DFT results

cubic CaSi in F-43m was studied in PBE+D3(BJ), where its near-Fermi-level density of states (DOS, window half-width ≈ 0.2 eV) equals 3.215 states/eV per atom, its Fermi velocity averaged over the Fermi surface equals 1.313 10⁵ m/s and its energy per atom referenced to the Cmcm structure equals 1469 meV per atom. Within DFT (PBEsol), PdPtSbAs in P3m1 is found to have a near-Fermi-level density of states (DOS, window half-width ≈ 0.2 eV) of 0.531 states/eV per atom and a Fermi velocity averaged over the Fermi surface of 6.234 10⁵ m/s. orthorhombic NiYGe3 in Cmmm was studied in DFT (PBEsol) (remark: doubtful), where its near-Fermi-level density of states (DOS, window half-width ≈ 0.2 eV) equals 0.297 states/eV per atom. rhombohedral ordered HgTe0.5S0.5 in R-3m was studied in DFT (PBEsol), where its near-Fermi-level density of states (DOS, window half-width ≈ 0.2 eV) equals 0.562 states/eV per atom and its Fermi velocity averaged over the Fermi surface equals 5.514 10⁵ m/s. tetragonal CsO2 in I4/mmm (+1% biaxial strain in the (001) plane) was studied in DFT (r2SCAN), where its near-Fermi-level density of states (DOS, window half-width ≈ 0.2 eV) equals 2.307 states/eV per atom, its Fermi velocity averaged over the Fermi surface equals 0.924 10⁵ m/s, its energy difference ΔE with respect to the unstrained lattice equals 0.789 meV per atom and its average in-plane stress (tensile positive) equals 0.540 GPa. Within DFT (PBEsol), hexagonal ReTaS2Se2 in P-6m2 is found to have a near-Fermi-level density of states (DOS, window half-width ≈ 0.2 eV) of 0.699 states/eV per atom. Within DFT (PBEsol), cubic Mo4NbEr in F-43m is found to have a near-Fermi-level density of states (DOS, window half-width ≈ 0.2 eV) of 1.295 states/eV per atom, a spin polarization near EF of -55.63 % and a maximum local spin moment of 2.685 Bohr magnetons. orthorhombic Cu2NiCo2 in Immm was studied in TPSS, where its near-Fermi-level density of states (DOS, window half-width ≈ 0.2 eV) equals 0.843 states/eV per atom, its spin polarization near EF equals -57.87 % and its maximum local spin moment equals 1.593 Bohr magnetons. orthorhombic NiPdPtFe in Pmmm (+0.75% isotropic strain within the (010) plane) was studied in DFT (PBEsol), where its near-Fermi-level density of states (DOS, window half-width ≈ 0.2 eV) equals 0.907 states/eV per atom, its Fermi velocity averaged over the Fermi surface equals 3.161 10⁵ m/s, its spin polarization near EF equals -56.14 %, its maximum local spin moment equals 3.127 Bohr magnetons, its energy difference ΔE with respect to the unstrained lattice equals 1.215 meV per atom and its average in-plane stress (tensile positive) equals 2.011 GPa. Within WC, orthorhombic Nb4CP3 in Pmmm (P = 20 GPa) is found to have a near-Fermi-level density of states (DOS, window half-width ≈ 0.2 eV) of 0.512 states/eV per atom. Within rev-vdW-DF2, hexagonal TiAlGeN in P-6m2 (P = 6 GPa) is found to have a near-Fermi-level density of states (DOS, window half-width ≈ 0.2 eV) of 0.285 states/eV per atom. monoclinic ordered Sn0.625Ge0.375 in Cm (ordered Cm structure with 38% unlike-atom pairs) was studied in DFT (PBEsol), where its near-Fermi-level density of states (DOS, window half-width ≈ 0.2 eV) equals 0.127 states/eV per atom and its energy measured from that of the Cm ordering with an unlike-pair fraction of 75% equals 29.27 meV per atom. tetragonal CrCuBaYO5 in P4mm was studied in DFT (PBEsol), where its near-Fermi-level density of states (DOS, window half-width ≈ 0.2 eV) equals 0.303 states/eV per atom, its spin polarization near EF equals 79.02 % and its maximum local spin moment equals 2.473 Bohr magnetons. monoclinic ordered Hf0.5Zr0.25Ti0.25Si in Pm (+1.5% biaxial (100) strain at constant perpendicular cell length) was studied in DFT (PBEsol), where its near-Fermi-level density of states (DOS, window half-width ≈ 0.2 eV) equals 0.263 states/eV per atom, its energy difference ΔE with respect to the unstrained lattice equals 8.039 meV per atom and its average in-plane stress (tensile positive) equals 5.196 GPa. Within DFT (PBEsol), orthorhombic NiPt2Co in Cmmm is found to have a near-Fermi-level density of states (DOS, window half-width ≈ 0.2 eV) of 1.213 states/eV per atom, a Fermi velocity averaged over the Fermi surface of 3.077 10⁵ m/s, a spin polarization near EF of -61.57 % and a maximum local spin moment of 1.972 Bohr magnetons. monoclinic Ta6CN2 in C2/m (-1.2% isotropic strain within the (001) plane) was studied in DFT (r2SCAN), where its near-Fermi-level density of states (DOS, window half-width ≈ 0.2 eV) equals 0.395 states/eV per atom, its energy difference ΔE with respect to the unstrained lattice equals 4.932 meV per atom and its average in-plane stress (tensile positive) equals -4.865 GPa.